| compound | functional | remark | result |
|---|---|---|---|
| epitaxial V strained to the in-plane lattice of Zn(0001) | rev-vdW-DF2 | the same calculation in r2SCAN+rVV10 missed its lab check on wetting | incremental formation energy per atom of layer 1 vs. unstrained bulk metal (negative values indicate wetting) 1.17 eV; ΔE$_{f}$ (ML 2) per atom vs. unstrained bulk metal -0.05 eV; ΔE$_{f}$ (ML 3) per atom vs. unstrained bulk metal 0.12 eV; change in surface free energy from the first ML at 0 K, with the metal chemical potential set to the bulk metal 3.13 J/m^2; first-monolayer subsurface energy relative to the surface overlayer, per atom (negative if burial is favoured) -0.60 eV |
| epitaxial Co strained to the in-plane lattice of Pt(110) | RPBE | the same calculation in r2SCAN+rVV10 missed its lab check on wetting | incremental formation energy per atom of layer 1 vs. unstrained bulk metal (negative values indicate wetting) -0.09 eV; change in surface free energy from the first ML at 0 K, with the metal chemical potential set to the bulk metal -0.13 J/m^2; average energy per atom to desorb the whole first monolayer as free atoms 4.44 eV; first-monolayer subsurface energy relative to the surface overlayer, per atom (negative if burial is favoured) 0.01 eV |
| pseudomorphic Co on bare TiC(100) | DFT-PBEsol | the same calculation in r2SCAN+rVV10 missed its lab check on wetting | incremental formation energy per atom of layer 1 vs. unstrained bulk metal (negative values indicate wetting) 1.30 eV; ΔE$_{f}$ (ML 2) per atom vs. unstrained bulk metal -0.36 eV; ΔE$_{f}$ (ML 3) per atom vs. unstrained bulk metal 0.36 eV; change in surface free energy from the first ML at 0 K, with the metal chemical potential set to the bulk metal 2.23 J/m^2; average energy per atom to desorb the whole first monolayer as free atoms 4.52 eV |
| epitaxial Ir strained to the in-plane lattice of Au(110) | r²SCAN+rVV10 | this method missed its lab check on wetting; includes a change of the substrate itself; a form with a torn or sheared substrate is lower | incremental formation energy per atom of layer 1 vs. unstrained bulk metal (negative values indicate wetting) 2.09 eV; change in surface free energy from the first ML at 0 K, with the metal chemical potential set to the bulk metal 2.81 J/m^2; average energy per atom to desorb the whole first monolayer as free atoms 5.49 eV; first-monolayer subsurface energy relative to the surface overlayer, per atom (negative if burial is favoured) -0.51 eV |
| epitaxial Cu strained to the in-plane lattice of Co(0001) | RPBE | the same calculation in r2SCAN+rVV10 missed its lab check on wetting | incremental formation energy per atom of layer 1 vs. unstrained bulk metal (negative values indicate wetting) -0.11 eV; ΔE$_{f}$ (ML 2) per atom vs. unstrained bulk metal 0.00 eV; ΔE$_{f}$ (ML 3) per atom vs. unstrained bulk metal 0.01 eV; change in surface free energy from the first ML at 0 K, with the metal chemical potential set to the bulk metal -0.32 J/m^2; average energy per atom to desorb the whole first monolayer as free atoms 3.15 eV; first-monolayer subsurface energy relative to the surface overlayer, per atom (negative if burial is favoured) 0.45 eV |
| pseudomorphic Re on Os(0001) | DFT-PBEsol | the same calculation in r2SCAN+rVV10 missed its lab check on wetting | incremental formation energy per atom of layer 1 vs. unstrained bulk metal (negative values indicate wetting) -0.13 eV; ΔE$_{f}$ (ML 2) per atom vs. unstrained bulk metal -0.05 eV; ΔE$_{f}$ (ML 3) per atom vs. unstrained bulk metal -0.06 eV; change in surface free energy from the first ML at 0 K, with the metal chemical potential set to the bulk metal -0.32 J/m^2; average energy per atom to desorb the whole first monolayer as free atoms 8.91 eV; first-monolayer subsurface energy relative to the surface overlayer, per atom (negative if burial is favoured) -0.25 eV |
| epitaxial Ru strained to the in-plane lattice of Pd(110) | DFT-PBEsol | the same calculation in r2SCAN+rVV10 missed its lab check on wetting | incremental formation energy per atom of layer 1 vs. unstrained bulk metal (negative values indicate wetting) 1.24 eV; ΔE$_{f}$ (ML 2) per atom vs. unstrained bulk metal -0.04 eV; ΔE$_{f}$ (ML 3) per atom vs. unstrained bulk metal 0.15 eV; change in surface free energy from the first ML at 0 K, with the metal chemical potential set to the bulk metal 1.88 J/m^2; average energy per atom to desorb the whole first monolayer as free atoms 6.52 eV; first-monolayer subsurface energy relative to the surface overlayer, per atom (negative if burial is favoured) -0.61 eV |
| epitaxial Ni strained to the in-plane lattice of Zn(0001) | rev-vdW-DF2 | the same calculation in r2SCAN+rVV10 missed its lab check on wetting | incremental formation energy per atom of layer 1 vs. unstrained bulk metal (negative values indicate wetting) 0.56 eV; ΔE$_{f}$ (ML 2) per atom vs. unstrained bulk metal 0.13 eV; ΔE$_{f}$ (ML 3) per atom vs. unstrained bulk metal 0.06 eV; change in surface free energy from the first ML at 0 K, with the metal chemical potential set to the bulk metal 1.50 J/m^2; first-monolayer subsurface energy relative to the surface overlayer, per atom (negative if burial is favoured) -0.73 eV |
| epitaxial Ni strained to the in-plane lattice of W(110) | RPBE | the same calculation in r2SCAN+rVV10 missed its lab check on wetting | incremental formation energy per atom of layer 1 vs. unstrained bulk metal (negative values indicate wetting) -0.47 eV; ΔE$_{f}$ (ML 2) per atom vs. unstrained bulk metal 0.41 eV; ΔE$_{f}$ (ML 3) per atom vs. unstrained bulk metal 0.27 eV; change in surface free energy from the first ML at 0 K, with the metal chemical potential set to the bulk metal -1.05 J/m^2; average energy per atom to desorb the whole first monolayer as free atoms 4.61 eV; first-monolayer subsurface energy relative to the surface overlayer, per atom (negative if burial is favoured) 0.98 eV |
| pseudomorphic Al on bare WC(0001), ending in W | r²SCAN+rVV10 | this method missed its lab check on wetting | incremental formation energy per atom of layer 1 vs. unstrained bulk metal (negative values indicate wetting) -0.81 eV; ΔE$_{f}$ (ML 2) per atom vs. unstrained bulk metal -0.27 eV; ΔE$_{f}$ (ML 3) per atom vs. unstrained bulk metal -0.01 eV; change in surface free energy from the first ML at 0 K, with the metal chemical potential set to the bulk metal -1.77 J/m^2; average energy per atom to desorb the whole first monolayer as free atoms 4.55 eV |
| pseudomorphic W on Fe(100) | r²SCAN+rVV10 | this method missed its lab check on wetting | incremental formation energy per atom of layer 1 vs. unstrained bulk metal (negative values indicate wetting) 1.07 eV; ΔE$_{f}$ (ML 2) per atom vs. unstrained bulk metal 0.55 eV; ΔE$_{f}$ (ML 3) per atom vs. unstrained bulk metal 0.52 eV; change in surface free energy from the first ML at 0 K, with the metal chemical potential set to the bulk metal 2.11 J/m^2; average energy per atom to desorb the whole first monolayer as free atoms 7.28 eV; first-monolayer subsurface energy relative to the surface overlayer, per atom (negative if burial is favoured) -0.26 eV |
| epitaxial Mg strained to the in-plane lattice of Nb(100) | RPBE | the same calculation in r2SCAN+rVV10 missed its lab check on wetting | incremental formation energy per atom of layer 1 vs. unstrained bulk metal (negative values indicate wetting) -0.64 eV; ΔE$_{f}$ (ML 2) per atom vs. unstrained bulk metal 0.04 eV; ΔE$_{f}$ (ML 3) per atom vs. unstrained bulk metal 0.00 eV; change in surface free energy from the first ML at 0 K, with the metal chemical potential set to the bulk metal -0.93 J/m^2; average energy per atom to desorb the whole first monolayer as free atoms 1.97 eV; first-monolayer subsurface energy relative to the surface overlayer, per atom (negative if burial is favoured) 2.08 eV |
| Rh grown pseudomorphically on the clean TaC(100) surface | r²SCAN+rVV10 | this method missed its lab check on wetting | incremental formation energy per atom of layer 1 vs. unstrained bulk metal (negative values indicate wetting) 0.50 eV; ΔE$_{f}$ (ML 2) per atom vs. unstrained bulk metal 0.54 eV; ΔE$_{f}$ (ML 3) per atom vs. unstrained bulk metal -0.05 eV; change in surface free energy from the first ML at 0 K, with the metal chemical potential set to the bulk metal 0.81 J/m^2; average energy per atom to desorb the whole first monolayer as free atoms 5.29 eV |
| epitaxial Os strained to the in-plane lattice of Al(110) | r²SCAN+rVV10 | this method missed its lab check on wetting; the first layer mixes with or tears the substrate; includes a change of the substrate itself | incremental formation energy per atom of layer 1 vs. unstrained bulk metal (negative values indicate wetting) -0.14 eV; change in surface free energy from the first ML at 0 K, with the metal chemical potential set to the bulk metal -0.20 J/m^2; average energy per atom to desorb the whole first monolayer as free atoms 8.70 eV |
| pseudomorphic Os on bare TiN(111), ending in Ti | r²SCAN+rVV10 | this method missed its lab check on wetting; the slab's magnetism may be an artefact | incremental formation energy per atom of layer 1 vs. unstrained bulk metal (negative values indicate wetting) 0.19 eV; ΔE$_{f}$ (ML 2) per atom vs. unstrained bulk metal 1.04 eV; ΔE$_{f}$ (ML 3) per atom vs. unstrained bulk metal 0.40 eV; change in surface free energy from the first ML at 0 K, with the metal chemical potential set to the bulk metal 0.40 J/m^2; average energy per atom to desorb the whole first monolayer as free atoms 8.37 eV |
| epitaxial W strained to the in-plane lattice of Au(100) | r²SCAN+rVV10 | this method missed its lab check on wetting; a stack has a lower form in a 2×2 cell | incremental formation energy per atom of layer 1 vs. unstrained bulk metal (negative values indicate wetting) 2.41 eV; ΔE$_{f}$ (ML 2) per atom vs. unstrained bulk metal 0.07 eV; ΔE$_{f}$ (ML 3) per atom vs. unstrained bulk metal 0.73 eV; change in surface free energy from the first ML at 0 K, with the metal chemical potential set to the bulk metal 4.59 J/m^2; average energy per atom to desorb the whole first monolayer as free atoms 5.94 eV; first-monolayer subsurface energy relative to the surface overlayer, per atom (negative if burial is favoured) -1.30 eV |